{"compound": "amorphous InGaZnO4 with a low mass density of 5.24 g cm⁻³", "system": "O vacancy (charge +1; the missing O was bonded to 2 In and 2 Zn; nearest metals In at 2.2 Å, Zn at 2.4 Å, In at 2.5 Å, Zn at 2.6 Å and Ga at 3.7 Å)", "method": "DFT (r2SCAN)", "remark": "not checked against measurements; a learned potential made the glass; this form is never the stable one in HSE06", "rms width of the whole ESR spectrum from In, Ga and H hyperfine coupling [mT]": 306.3, "rms width of the whole ESR spectrum from In, Ga and H hyperfine coupling with the dominant nucleus omitted [mT]": 186.0, "spin delocalization (participation ratio, fraction of the ~170-atom cell)": 0.054}